Simulation summary

Within DFT (r2SCAN), triclinic CsGa3Hg4In2S6Se6 (P1) is found to have a formation energy of -0.66 eV/atom.